Simulation summary

FeZnSb2 [P-3m1] by r2SCAN meta-GGA → calculated band gap 0.00 eV